First-principles data

## a regular Si-Si bond with added OH near the interface of SiO2 on Si(001) (model 2), 1.9 Å into the Si from interface 1
HISS results
remark: one site in one model; shallow levels aren't counted; a lower structure may be missing
stable charge state throughout the Si band gap: 1 e

## regular Si atom (as a self-trapping site) near the interface of La-doped HfO2/SiO2 on Si(001), in amorphous HfO2, 0.3 Å away from interface 3, which is the second interface between SiO2 and HfO2, with 5 bonds to O
TASK results
remark: one site in one model; shallow levels aren't counted; a lower state of another sort isn't counted
stable charge state throughout the Si band gap: 0.00 e